wurtzite ZnO in P63mc, vacancy of Zn, charge +1, spin 3/2, about C3v symmetry, nucleus: Zn with 4 O at 1.94 to 2.01 Å, 2.01 Å from the atom with the most spin, mean of 3 alike; DD-PBE0 on HSE06 geometries; ⁶⁷Zn electric quadrupole coupling e²qQ/h: 17.5 MHz; site spin magnetisation (Voronoi-cell integration): 0.009 electrons